Computed values

TMS-functionalized α-cristobalite SiO₂(101) with 2.4 O-TMS and 2.4 OH per nm², C atom (in a molecule with no bond to the surface; bonded to 3 H and C; C-C 1.53 Å) of intact adsorbed 2,2,6,6-tetramethyl-3,5-heptanedione (enol), surface coverage 0.61 nm⁻²; PBEsol ΔSCF on r2SCAN+rVV10 geometries (remark: its lab check passed, but had no case like this; one of several forms of this termination); C 1s core-level binding energy (CLBE, from the surface's pre-adsorption vacuum level, aligned to one measured peak) 289.46 eV
OH/H-terminated Si₀.₅Ge₀.₅(100) (OH on Si and H on Ge of each dimer, alternating sides along the row), C atom (in C2H4; bonded to 2 H and C, and to Si of the surface) of reacted C2H4 (inserted into a surface Ge-Si bond), surface coverage 0.82 nm⁻²; r2SCAN ΔSCF on r2SCAN+rVV10 geometries (remark: one random arrangement of the alloy; other products may be lower); C 1s core-level binding energy (CLBE, from the surface's pre-adsorption vacuum level, aligned to one measured peak) 288.43 eV